Calculated properties

LaAuAl [Imm2], (100) surface, 9.2 Å film by HSE06 => density of states within about 0.2 eV of the Fermi energy 0.691 states/eV per atom
PdAuBi<sub>4</sub>(010) slab [P2<sub>1</sub>/c], 13.6 Å film by OFR2 => density of states within about 0.2 eV of the Fermi energy 0.430 states/eV per atom
Ti2O3, (11-20) film, about 8 Å thick, with S for the outermost O by v2-sregTM => density of states within about 0.2 eV of the Fermi energy 0.477 states/eV per atom
WRu<sub>5</sub>, (10-10) thin film, about 8 Å thick ({11-20} on the underlying hexagonal axes), with Ir for the outermost Ru by HSE06 => density of states within about 0.2 eV of the Fermi energy 0.652 states/eV per atom
W<sub>4</sub>Ir<sub>5</sub>Zn(101) slab [P4/mmm], 11.0 Å film by HSE06 => density of states within about 0.2 eV of the Fermi energy 0.516 states/eV per atom
WAlO<sub>4</sub>(010) slab [Cmmm], 13.3 Å film by SCAN+rVV10 => density of states within about 0.2 eV of the Fermi energy 0.284 states/eV per atom
BaNiAuP [P4/nmm] by PBEsol => density of states within about 0.2 eV of the Fermi energy 0.625 states/eV per atom
Hf<sub>3</sub>CoGa<sub>3</sub>(001) slab [C2/m], 12.4 Å film by BEEF-vdW => density of states within about 0.2 eV of the Fermi energy 0.835 states/eV per atom
Rh<sub>5</sub>Zn(101) slab [P4/mmm], 7.8 Å film by EV93 => density of states within about 0.2 eV of the Fermi energy 1.446 states/eV per atom
Mo<sub>4</sub>GaGeC<sub>2</sub>(11-20) slab [P-6m2], 6.2 Å film by PBEsol => density of states within about 0.2 eV of the Fermi energy 0.761 states/eV per atom
WRh<sub>2</sub>(001) slab [I4<sub>1</sub>/amd], 11.5 Å film by r2SCAN+SOC => density of states within about 0.2 eV of the Fermi energy 0.809 states/eV per atom
CaYTeSe(11-20) slab [R3m], 6.3 Å film by LDA => density of states within about 0.2 eV of the Fermi energy 0.626 states/eV per atom
CoTi<sub>2</sub>S<sub>4</sub>(001) slab [C2/m], 10.2 Å film by LDA => density of states within about 0.2 eV of the Fermi energy 0.573 states/eV per atom
SrAu<sub>2</sub>Al<sub>2</sub>(100) slab [P4/nmm], 6.7 Å film by PBEsol (remark: doubtful) => density of states within about 0.2 eV of the Fermi energy 0.547 states/eV per atom
VGaO3 [P63/mmc], (10-10) surface, 8.2 Å film by PBEsol => density of states within about 0.2 eV of the Fermi energy 0.426 states/eV per atom, spin polarization around the Fermi energy 98.69 %, largest single-site spin moment (m<sub>max</sub>) 1.607 μ_B
Ru<sub>2</sub>Co<sub>3</sub>Ni(11-20) slab [P3m1], 3.9 Å film by PBEsol => density of states within about 0.2 eV of the Fermi energy 1.369 states/eV per atom, spin polarization around the Fermi energy -36.72 %, largest single-site spin moment (m<sub>max</sub>) 1.927 μ_B
TiPtPdAu [I-4m2] by r2SCAN+SOC => density of states within about 0.2 eV of the Fermi energy 0.380 states/eV per atom, average band velocity magnitude at E<sub>F</sub> 4.864 10⁵ m/s
Ti3Mo2Zn [P4/mmm], (101) surface, 12.0 Å film by AM05 (remark: doubtful: the average over energy may be far from the value at the Fermi level itself, and can even change the other way) => density of states within about 0.2 eV of the Fermi energy 1.091 states/eV per atom
BaSr2Mg2In2 [R-3m] by SG4 => density of states within about 0.2 eV of the Fermi energy 0.654 states/eV per atom
Hf<sub>3</sub>Zn<sub>2</sub> [P4/mmm] by r2SCAN+SOC => density of states within about 0.2 eV of the Fermi energy 0.545 states/eV per atom
CaCuAl(100) slab [I4/mmm], 4.3 Å film by r2SCAN => density of states within about 0.2 eV of the Fermi energy 0.656 states/eV per atom
NiAuSn<sub>2</sub>(100) slab [Pmmn], 7.7 Å film by r2SCAN+rVV10 => density of states within about 0.2 eV of the Fermi energy 0.509 states/eV per atom
Sc2PtSn [P21/m] by PBEsol => density of states within about 0.2 eV of the Fermi energy 0.341 states/eV per atom, isotropic shear modulus μ (Hill approximation) 45.50 GPa, VRH Young's modulus 119.1 GPa, Poisson's ratio (Voigt–Reuss–Hill average) 0.309, longitudinal sound speed in the polycrystalline material 4.455 km/s, transverse acoustic velocity v<sub>T</sub> in polycrystalline form 2.343 km/s
ScZrRuAg(110) slab [P4mm], 4.5 Å film by HSE06 => density of states within about 0.2 eV of the Fermi energy 0.524 states/eV per atom